3C-SiC (F-43m), vacancy on C's site, charge +2, no free-carrier scattering, 1e20 defects/cm³
functional: PBEsol (partly with r²SCAN force constants) + T-matrix and Boltzmann transport
remark: the same calculation in r2SCAN missed its lab check on dopants that give free carriers; the defect's scattering is probably a little low; may not be converged in the phonon mesh; from a small supercell, whose images affect the defect strongly; a lower structure may have been missed; this charge state may not be the stable one
κ_L (300 K, boundary MFP 20 nm): 28.6 W/mK
κ_L (300 K, boundary MFP 100 nm): 59.0 W/mK
κ_L (300 K, boundary MFP 1000 nm): 99.1 W/mK